Within PBEsol ΔSCF on r2SCAN+rVV10 geometries, an O atom (bonded to 2 O) of intact adsorbed O3 on H:Si₀.₅Ge₀.₅(100)-(2×1) with both atoms of every dimer singly H-terminated (coverage 0.82 per nm²) (remark: not checked against measurements; one random arrangement of the alloy; at best metastable, as a reacted form is lower; a bond of the surface opens; less sure, as electrons probably drifted into a level that the hole pulls down) is found to have a core-level O 1s binding-energy shift (relative to O bonded to 2 O in gaseous O3) of -9.12 eV.

Within HSE06, a V_O defect in the vicinity of the polar-face 4H-SiC/nitrided SiO₂ interface (0.6 Å into the amorphous SiO2 from interface 2, the C face, (000-1), of 4H-SiC against nitrided SiO2, at a site bonded to 1 C + 1 Si) (remark: one site in one model) is found to have a net spin moment, q = -1 of 1 μB, a minimum C-Si distance across the vacancy (q = -1) of 3.93 angstrom and a largest Hirshfeld-projected spin on any one atom, an Si atom, charge state -1 of 0.63 μB.

the gas-phase reaction e + CrOCl → CrO + Cl⁺ + 2e was studied in CCSD(T)//ωB97X-D3(BJ) (remark: not checked against measurements; some of this molecule's thresholds have a large triples correction), where its thermochemical threshold E_th(0 K) equals 17.40 eV.

Within HSE06-D3(BJ)//r2SCAN+rVV10, bis(tert-butylimido)bis(dimethylamido)molybdenum adsorbed on a full inhibitor layer of trimethoxy(propyl)silane (bound by Si(nPr)(OMe)3 + H* → SiC5H13O2* + CH4O; 2.8 per nm²) on amorphous SiO₂ film surface with an areal OH density of 4.1/nm² (1.45 nm² cell) (remark: not checked against measurements; one patch of a glass that a learned potential made; the slab has a lower form) is found to have an energy change on adsorption of the intact molecule (negative if bound) of -0.81 eV.

Antisite N on the Al sublattice in w-AlN (net spin 2 μB at charge -2 and 1 μB at charge -3, in a metastable form at charge -3) was studied in DD-r2SCAN (remark: such values missed their lab check), where its lattice relaxation energy in charge state -2, starting from the relaxed structure of charge state -3 equals 1.37 eV, its Huang–Rhys factor on the q = -2 potential energy surface, starting from the q = -3 structure equals 36, its ħω_eff, charge state q = -2, along the -2/-3 configuration coordinate equals 34 meV, its lattice relaxation energy in charge state -3, starting from the relaxed structure of charge state -2 equals 1.69 eV, its Huang–Rhys factor on the q = -3 potential energy surface, starting from the q = -2 structure equals 23 and its ħω_eff, charge state q = -3, along the -2/-3 configuration coordinate equals 70 meV.

hcp Ru (10-11)[1-210] symmetric tilt grain boundary containing Ni (one solute atom per 0.66 nm²) was studied in PBEsol (remark: the same calculation in r2SCAN missed its lab check), where its ΔE_seg for the most stable segregation site, bulk Ru substitutional reference (negative = attractive) equals -0.50 eV.

(cyclopentadienyl)trimethoxohafnium adsorbed on amorphous Ta₂O₅ film surface with an areal OH density of 4.7/nm² (1.27 nm² cell) was studied in r2SCAN+rVV10 (remark: not checked against measurements; includes a rearrangement of the surface; one patch of a glass that a learned potential made; the slab has a lower form), where its energy change on adsorption of the intact molecule (negative if bound) equals -2.38 eV.

Within ωB97M(2)//PBE0-D3(BJ), the gas-phase reaction Hf(OMe)4 + H2S → Hf(OMe)3(SH) + MeOH (remark: not checked against measurements) is found to have a 298 K reaction enthalpy of 32.9 kJ mol⁻¹.

Within HSE06, Cr on Hf's site in monoclinic HfO2 (P21/c) (charge -1, spin 3/2, about C1 symmetry, nucleus: O with 1 Cr at 2.04 Å and 2 Hf at 2.05 to 2.12 Å, 2.04 Å from the atom with the most spin) is found to have a ¹⁷O principal hyperfine coupling constant (smallest in magnitude) of 1.87 MHz, an oxygen-17 hyperfine interaction tensor eigenvalue with the middle absolute value of 3.11 MHz, a largest-magnitude principal value of the ¹⁷O hyperfine tensor of 6.33 MHz and a core-polarization contribution to the ¹⁷O isotropic hyperfine coupling constant of -0.24 MHz.

A surface Al atom (bonded to 3 O, and to I of the adsorbate; 0.8 Å above the adsorbate-free surface's top heavy atom; one of 3 alike) beside reacted SiI4 (split into I3Si (on Al and O) and I (on Al)) on clean α-Al₂O₃(0001) (coverage 0.73 per nm²) was studied in HSE06 ΔSCF on r2SCAN+rVV10 geometries (remark: its lab check passed, but had no case like this; its calibration, in a metal, may not carry over; other products may be lower), where its Al 2p3/2 core-electron binding energy (CEBE) from the adsorbate-free substrate's vacuum level on a scale anchored to one measured line equals 78.78 eV.

N occupying the oxygen site in amorphous 4:2:3 In-Ga-Zn oxide (at an O site originally bonded to Ga at 1.82 Å, Zn at 1.97 Å, Zn at 2.02 Å, In at 2.26 Å) was studied in HISS (remark: a learned potential made the glass; not checked against measurements, and a related check on crystals missed; one site in one model), where its (−/+) level's depth below the conduction band minimum equals 1.34 eV and its (−/+) level relative to the valence band maximum equals 1.71 eV.

Within PBE0-D3(BJ)//ωB97X-D3(BJ), gaseous GaF2I (name: difluoroiodogallium) (remark: not checked against measurements) is found to have an adiabatic ionisation energy of 10.33 eV and an AEA of 1.97 eV.

Sb on Si's site in beta-Si3N4 (P63/m) (charge 0, spin 1/2, about Cs symmetry, nucleus: N with 3 Si at 1.71 to 1.74 Å, 4.54 Å from the atom with the most spin, mean of 2 alike) was studied in HSE06 (remark: this charge is never the stable one), where its local p-channel spin population (PAW-sphere projection) equals 0.004 electrons.

Lu3TlC (Pm-3m) (r2SCAN structure) was studied in r2SCAN + spin-orbit coupling (remark: its Fermi surface is small, so slight doping could change this greatly), where its ⟨v_F⟩ equals 3.20 ×10⁵ m/s.

the dissociation of adsorbed CoF into adsorbed Co and adsorbed F on Co/Si-terminated CoSi(100) was studied in RPBE//rev-vdW-DF2 (remark: the saddle has no imaginary mode on a rigid slab), where its forward activation barrier from the adsorbed reactant equals 0.42 eV.

polar orthorhombic (Pca21) ZrO2 with Sr on 3.12% of the cation sites and compensating vacancies on 1.56% of the O sites ((001) film at -3% biaxial strain, one quasi-random Zr31SrO63 cell, uniform polarization reversal with oxygen crossing the cation planes, through Pbcm) was studied in r2SCAN+rVV10 (remark: not checked against measurements), where its ferroelectric switching barrier equals 98.1 meV per formula unit, its total energy change on polarization reversal with the dopant configuration frozen equals -0.1 meV per formula unit and its P_sp (half the switching charge along c) equals 61.5 μC cm⁻².

Within ωB97M-V//ωB97X-D3(BJ), the gas-phase dissociative ionization e⁻ + SnH2(iPr) → SnH(iPr) + H⁺ + 2 e⁻ (remark: not checked against measurements) is found to have a thermochemical threshold E_th(0 K) of 15.49 eV.

Within ωB97X-D3(BJ), gaseous MoClI (name: chloroiodomolybdenum) is found to have a zero-point vibrational energy of 0.044 eV.

Within HSE06, H interstitial near the Si(111) interface with SiO₂ (5.3 Å into the amorphous SiO2 from interface 2, bonded to 1 O at charge +1, bonded to 1 Si at charge -1) (remark: one site in one model) is found to have a net spin moment, q = 0 of 1 μB, an IAO-based partial atomic charge on H at total charge 0 of 0.01 e and a largest Hirshfeld-projected spin on any one atom, an H atom, charge state 0 of 0.78 μB.

Within r2SCAN + Boltzmann transport (3- and 4-phonon and isotope scattering), cubic InP (F-43m, cubic) (300 K, relaxation-time approximation) is found to have a phonon mean free path at 10% cumulative thermal conductivity of 65 nm, a phonon mean free path at 50% cumulative thermal conductivity of 640 nm and a phonon mean free path at 90% cumulative thermal conductivity of 5000 nm.

An O atom (bonded to 1 In, 1 Ga and 1 Zn; 2.91 Å from the defect) at an O vacancy (charge 0; the missing O was bonded to 2 In, 1 Ga and 1 Zn; nearest metals In at 1.9 Å, In at 2.2 Å, Ga at 2.4 Å, Zn at 3.0 Å and Zn at 3.4 Å) in amorphous In-Ga-Zn oxide (In:Ga:Zn = 2:1:3) was studied in r²SCAN (remark: such values missed their lab check; a learned potential made the glass; includes a lasting rearrangement of the glass), where its oxygen-17 quadrupolar coupling C_Q equals -1.97 MHz and its η_Q equals 0.51.

Within transition-state theory on r2SCAN+rVV10, the reaction [C3H7O]* + HfCl4 → Cl* + [C3H7O]HfCl3 at a full inhibitor layer of isopropanol (bound by iPrOH → C3H7O* + ½ H2; 4.0 per nm²) on bare W(110) slab (1.48 nm² cell, gas at 10 Pa) (remark: not checked against measurements; a higher saddle may lie on the way; an unconfirmed saddle; the separated products may be too high; with estimated vibrations) is found to have a log₁₀ of the net reaction rate per surface site (s⁻¹) at 150 °C, side reactions ignored of -12.4, a log₁₀ of the net reaction rate per surface site (s⁻¹) at 250 °C, side reactions ignored of -10.2 and a log₁₀ of the net reaction rate per surface site (s⁻¹) at 350 °C, side reactions ignored of -8.7.

Within transition-state theory on ωB97M-V//r2SCAN+rVV10 with a CCSD(T) cluster correction, the reaction O-H* + O-Si(SiCl3)Cl2* → (O)2Si(SiCl3)Cl* + HCl (later ligand exchange; following O-H* + Si2Cl6 → O-Si(SiCl3)Cl2* + HCl; the grafted Si is bonded to one O of the surface; SiCl3 = trichlorosilyl) on Si(100)-(2×1):OH,H with one OH and one H per dimer and the OH groups aligned along one side of the row (1.18 nm² cell) (remark: r2SCAN+rVV10 missed its lab check on barriers; may be largely strain) is found to have a log10[k(100 °C)/s⁻¹] of -3.3, a log10[k(200 °C)/s⁻¹] of -0.2, a log10[k(300 °C)/s⁻¹] of 1.8 and a log10[k(400 °C)/s⁻¹] of 3.2.

ScI₂ on the mixed aluminum/scandium-terminated Al₃Sc (111) surface was studied in RPBE//rev-vdW-DF2 (remark: the same calculation in rev-vdW-DF2 missed its lab check), where its formation energy referenced to solid Sc and gas-phase HI and H₂ equals -4.27 eV.

An O atom (neighbours Zn at 1.94 Å (which has 4 O), Ga at 1.98 Å (4 O), In at 2.24 Å (5 O), In at 2.32 Å (6 O); 2.32 Å from the defect) at an O vacancy (charge +2; the missing O was bonded to 2 Ga and 1 Zn; nearest metals Ga at 2.1 Å, Zn at 2.4 Å, Zn at 3.1 Å, Ga at 3.2 Å and Zn at 3.5 Å) in a-InGaZnO (In:Ga:Zn = 1:1:2) (1 eV broadening, energy scale calibrated to ZnO's measured peak) was studied in LAK with a full core hole on r2SCAN geometries (remark: such values missed their lab check; a learned potential made the glass), where its photon energy at which the O K-edge absorption cross section first reaches 0.25 Mb equals 531.90 eV, its centre of gravity of the oxygen K-edge X-ray absorption spectrum over 528–548 eV equals 538.26 eV, its energy of the 1st of 2 peaks in the oxygen K-edge X-ray absorption spectrum equals 533.4 eV and its O K-edge absorption peak energy (2nd of 2 peaks) equals 539.2 eV.

A Si substitutional on Hf in ordered Hf₀.₅Zr₀.₅O₂ (Cmmm, orthorhombic) was studied in r²SCAN (remark: the spin is unsure; this charge state isn't settled), where its local magnetic moment on the Si atom in charge state +3, within its PAW sphere equals -0.01 μB, its local magnetic moment on the Si atom in charge state -1, within its PAW sphere equals 0.05 μB and its local magnetic moment on the Si atom in charge state -2, within its PAW sphere equals 0.04 μB.

polar orthorhombic (Pca21) Hf0.5Zr0.5O2 with Ce on 12.5% of the cation sites ((111) film at -2% biaxial strain, one quasi-random Hf14Zr14Ce4O64 cell) was studied in HSE06 on r2SCAN+rVV10 geometries (remark: not checked against measurements), where its calculated energy band gap (counting any defect levels) equals 3.98 eV.

Within ωB97M(2)//PBE0-D3(BJ), the gas-phase reaction PH2(SiMe3) → PH + SiHMe3 (remark: not checked against measurements) is found to have a 298 K reaction enthalpy of 243.0 kJ mol⁻¹.

An O atom (neighbours Ga at 1.88 Å (which has 5 O), Ga at 1.89 Å (5 O), Ga at 2.02 Å (5 O); H at 2.18 Å; 2.18 Å from the defect) at interstitial H (charge 0; as H on metal; nearest metals Zn at 2.0 Å, Ga at 2.1 Å, Ga at 2.6 Å, Ga at 2.9 Å and Ga at 3.2 Å) in a-InGaZnO (In:Ga:Zn = 1:4:1) was studied in HSE06 on r2SCAN geometries (remark: a learned potential made the glass; this form is never the stable one in HSE06), where its contact hyperfine parameter for O-17 equals -45.0 MHz, its principal ¹⁷O hyperfine coupling constant of smallest magnitude equals -24.0 MHz, its oxygen-17 principal hyperfine parameter A of intermediate magnitude equals -25.0 MHz and its ¹⁷O hyperfine principal value (largest in magnitude) equals -87.0 MHz.

Within r²SCAN, an In atom (neighbours O at 2.06, 2.10, 2.11, 2.15 and 2.41 Å; nearest metal In at 3.09 Å; 2.15 Å from the defect) at an O vacancy (charge +1; the missing O was bonded to 3 In; nearest metals In at 2.1 Å, In at 2.3 Å, In at 2.5 Å, Ga at 3.2 Å and Zn at 3.6 Å) in low-density amorphous InGaZnO₄ (4.75 g/cm³) (remark: a learned potential made the glass; it may ionize in a larger cell; this form is never the stable one in HSE06) is found to have a s-channel spin population in the atom's projector augmented-wave sphere of 0.023 electrons, a l = 1 projected spin population in the atom's PAW augmentation sphere of 0.009 electrons and a d contribution to the atomic spin moment inside the PAW sphere of 0.002 electrons.

interstitial H in amorphous In-Ga-Zn oxide (In:Ga:Zn = 2:1:1) (171-atom sample no. 8) was studied in r²SCAN (remark: a learned potential made the glass; not checked against measurements; the RPA puts such levels lower in energy), where its position of the (+1/-1) defect level below the bottom of the conduction band (energetically most favourable site for each charge, hydride centres only at -1) equals -1.28 eV.

Within r2SCAN-D4//ωB97X-D3(BJ), the gas-phase electron-impact dissociative ionization CoBr(CO)₃ + e⁻ → CO⁺ + CoBr(CO)₂ + 2e⁻ (remark: not checked against measurements; a ground state's spin is unsure) is found to have a thermochemical threshold E_th(0 K) of 15.08 eV.